Q: What does LDA give for AlNaSe$_{2}$ (R3m)?
A: The formation energy is -1.02 eV per atom.

Task: estimate the r2SCAN50 result for BeSb$_{2}$Si (I-42d).
Answer: calculated band gap 2.70 eV

Task: estimate the RS-DDH+SOC result for In$_{2}$Lu$_{2}$N$_{7}$Sc$_{3}$ (R3m).
Answer: calculated band gap 1.45 eV

Task: estimate the r²SCAN result for BaO$_{6}$SiTe (P-6c2).
Answer: volume 13.9 Å³ per atom